Simulation summary

cubic bismuth platinate (space group Fd3̄m, No. 227), Pt self-interstitial (Ptᵢ) by r²SCAN with HSE06 band edges → zero phonon line (hole capture at charge -3) 1.47 eV, relaxation energy (hole capture at charge -3) 0.64 eV, mean phonon energy (hole capture at charge -3) 20 meV, lower bound on the Huang Rhys factor (hole capture at charge -3) 31.8, classical barrier to nonradiative capture (hole capture at charge -3) 0.27 eV, emission peak if radiative (hole capture at charge -3) 0.83 eV
monoclinic Mo₂Gd₂C₃(001) surface (space group C2/m, No. 12), top layer Mo, then C by r2SCAN → work function 3.86 eV
ternary skutterudite Ge₃Ir₂S₃ (space group R3̄, No. 148), Br incorporated on the S sublattice (BrS), 18f (0.03, 0.19, 0.83), growth conditions giving the lowest defect formation energy by r²SCAN with HSE06 band edges → formation energy with Fermi level in mid gap 1.96 eV
tetragonal ordered Mg₀.₄Cd₀.₆Te₀.₂S₀.₈ (space group I4̄m2, No. 119), Li incorporated on the Cd sublattice (LiCd), 2a position (0, 0, 0), optimal growth conditions for forming this defect by r²SCAN+rVV10 with HSE06 band edges → formation energy with Fermi level at valence band top (charge 0) 0.93 eV, formation energy with Fermi level at valence band top (charge -1) 1.03 eV
Mn2GeO4 (space group Pbam), (010) surface, ending in O over Mn, from the bulk band edges by HSE06 → ionization energy 5.37 eV
tetragonal ordered Ba₀.₇₅Sr₀.₂₅TiO₃ (space group I4mm, No. 107) by r2SCAN → nearest neighbours (Ti–O) 1.83 Å, nearest neighbours (Sr–O) 2.71 Å, nearest neighbours (Ba–O) 2.78 Å
L12 lanthanum tristannide(110) surface, top layer half a plane of Sn, then LaSn by r2SCAN → tensile surface stress averaged over directions 0.5 N/m
tetragonal strontium titanate(101) surface, top layer half a plane of SrO₃, then Ti, SrO₃ and Ti, from the bulk band edges by HSE06 → electron affinity 3.55 eV; vs lab value: SrTiO3 (perovskite, Pm-3m): electron affinity 4.1 eV
monoclinic Zr₂PdAgF₁₁(111̄) surface (space group C2/m, No. 12), top layer F, then F, from the bulk band edges by r2SCAN → ionization energy 7.53 eV
rock-salt zinc oxide(210) surface, top layer half a plane of ZnO, then ZnO, from the bulk band edges by r2SCAN → ionization energy 5.38 eV; vs lab value: ZnO (P63mc): ionisation energy 7.92 eV
hexagonal SnCuTb₃S₇ (space group P6₃, No. 173), N incorporated on the S sublattice (NS), 2b position, fractional coordinates 1/3, 2/3, 0.81 by r²SCAN with HSE06 band edges (remark: further charges may be stable) → zero phonon line (electron capture at charge 0) 1.77 eV, relaxation energy (electron capture at charge 0) 0.44 eV, mean phonon energy (electron capture at charge 0) 23 meV, lower bound on the Huang Rhys factor (electron capture at charge 0) 18.9, classical barrier to nonradiative capture (electron capture at charge 0) 1.02 eV, emission peak if radiative (electron capture at charge 0) 1.34 eV
Ag1.25Cu0.75CdGeS4 (space group Pmn21), random alloy by r2SCAN → volume 21.7 Å³ per atom
tetragonal La₂Sb(101) surface (space group I4/mmm, No. 139), top layer half a plane of La, then La and Sb by r²SCAN+rVV10 → surface energy 1.07 J/m²
triclinic SrZnSnP₂O₈ (space group P1̄, No. 2), O monovacancy (VO), 2i site at (0.17, 0.49, 0.39), under the growth conditions most favorable for the defect by r²SCAN with HSE06 band edges (remark: further charges may be stable) → formation energy with Fermi level at valence band top (charge +2) -1.86 eV, formation energy with Fermi level at valence band top (charge +1) 0.59 eV, formation energy with Fermi level at valence band top (charge 0) 1.87 eV
15R-zinc sulfide (space group R3m, No. 160), Al incorporated on the Zn sublattice (AlZn), at (0, 0, 0.27), Wyckoff 3a by HSE06 (remark: further charges may be stable) → transition level above valence band (+1/0) 3.38 eV, transition level below conduction band (+1/0) 0.04 eV; vs lab value: ZnS (phase not stated): defect level below the conduction band 0.1 eV (for Al, donor, Al on Zn site), defect level below the conduction band 180 meV (for Al, donor)
tetragonal CoNd₂BaS₅(101) surface (space group I4/mcm, No. 140), top layer half a plane of S, then Nd by r2SCAN (remark: 4f moments left out) → moment within spheres of topmost atoms (Co) 2.24 μB